[r2SCAN+rVV10] Cs2NbCl4F2 (I4/mmm, No. 139): distance to the next valence band of its spin = 2.32 eV
[r2SCAN+U] Mg2Mn2Ta2O9 (P-3c1, No. 165): distance to the next valence band of its spin = 0.00 eV
[r2SCAN+rVV10] AuF2 (gold difluoride) (Immm, No. 71): distance to the next valence band of its spin = 0.60 eV
[r2SCAN+U] Sr3Fe2IrO9 (C2/m, No. 12): distance to the next valence band of its spin = 0.00 eV
[r2SCAN] Mg6MnS8 (Fm-3m): distance to the next valence band of its spin = 0.00 eV
[r2SCAN+U] Ca4FeO5 (C2/m, No. 12): distance to the next valence band of its spin = 0.00 eV
[r2SCAN] Rb2La2IrO7 (R-3c, No. 167): distance to the next valence band of its spin = 0.00 eV
[r2SCAN+U] CaCoRuO6 (P312, No. 149): distance to the next valence band of its spin = 0.20 eV